Computed values

## gaseous P(CF3)3, name: tris(trifluoromethyl)phosphine
binary-encounter-Bethe (BEB) theory on Hartree-Fock orbitals with an ωB97M-V threshold results
remark: not checked against measurements
total electron-impact ionization cross section at 12 eV: 0.0428 Å²
total electron-impact ionization cross section at 15 eV: 0.346 Å²
total electron-impact ionization cross section at 20 eV: 1.24 Å²
total electron-impact ionization cross section at 30 eV: 5.17 Å²
total electron-impact ionization cross section at 50 eV: 10.4 Å²
total electron-impact ionization cross section at 70 eV: 12.9 Å²

## Al at the Ir/TiN coincidence phase boundary with (111) planes facing each other and Ti-terminated TiN, 1.02 nm² of interface per solute atom, surface cell ratio 16:13, relative rotation 13.9°, residual TiN strain 0.8% / 0.8%
r²SCAN results
remark: not checked against measurements; an idealized interface, with no sites tried inside the TiN; the conductor would break within itself first
free-surface segregation energy from a substitutional site in bulk Ir (negative if bound) (solute on the TiN fracture surface): 1.69 eV

## amorphous indium gallium zinc oxide with an atomic ratio of In:Ga:Zn = 1:3:2, H atom (of a hydroxyl; nearest O at 0.980 and 2.00 Å; its O has Ga at 1.92 Å (which has 5 O), In at 2.18 Å (5 O)) at interstitial H (charge +1; as a hydroxyl; nearest metals Ga at 2.5 Å, In at 2.6 Å, Zn at 2.7 Å, Ga at 2.9 Å and Ga at 3.3 Å)
r²SCAN results
remark: such values missed their lab check, which had only other elements; a learned potential made the glass
quadrupole coupling C_Q of ²H: 0.249 MHz
field-gradient asymmetry η: 0.08

## first transition state in the aqueous cleavage of the Si-Si bond of SiH2(OH)-SiH(SiH3)2 (a cluster model of silicon) by HF2⁻, 3 further explicit waters, etchant at 1 mol/L, associative path; at this point: Si-F forms
B3LYP-D4/C-PCM results
Si-Si distance (bond to the leaving group): 2.334 Å
magnitude of the imaginary frequency: 75 cm-1
Si-F distance (forming bond): 2.371 Å
angle between the forming bond and the bond to the leaving group: 74 degrees